According to r2SCAN meta-GGA, a neutral In_Cu center (site 2 of 2) in ordered Cu3In0.5Ga0.5 (P-6m2) (24 atoms/cell) has an average displacement of first-nearest-neighbor atoms away from the defect site of 0.082 angstrom and a maximum host-atom displacement of 0.166 angstrom.